Calculated properties

Within TASK, C14H14Cl2HgN2O in P-1 (remark: doubtful) is found to have a hole effective mass (harmonic mean over directions) of 3.555 mₑ.
Within vdW-DF2, CH8N4O4Se in P-1 (remark: doubtful) is found to have a hole effective mass (harmonic mean over directions) of 4.575 mₑ.
InGaAl3Sb5 in Cm (+1.6% biaxial strain in the (001) plane, other dimensions held) was studied in DFT-PBEsol, where its hole effective mass (harmonic mean over directions) equals 0.088 mₑ, its elastic strain energy equals 5.306 meV atom⁻¹ and its average in-plane normal stress (+ tensile, − compressive) equals 1.736 GPa.
Within vdW-DF3-opt2, Bi3O4I in P4/mmm is found to have a hole effective mass (harmonic mean over directions) of 2.786 mₑ, a VRH shear modulus G of 35.13 GPa, a modulus of elasticity (Hill average) of 89.51 GPa, an elastic stiffness coefficient c11 of 139.7 GPa and an elastic stiffness coefficient c12 of 75.46 GPa.
C16H28CuN2O2 in C2/c (-2.25% (100) biaxial strain) was studied in rVV10 (remark: doubtful), where its hole effective mass (harmonic mean over directions) equals 5.705 mₑ.
Within rVV10, C16H12Te2 in P21 is found to have a hole effective mass (harmonic mean over directions) of 2.850 mₑ.
Mg4Cd4S7Se in P3m1 (constrained to the Mg4Zn4S7Se lattice) was studied in GLLB-SC, where its hole effective mass (harmonic mean over directions) equals 0.682 mₑ.
BaSCl in C2/m was studied in GLLB-SC (remark: doubtful), where its hole effective mass (harmonic mean over directions) equals 3.585 mₑ.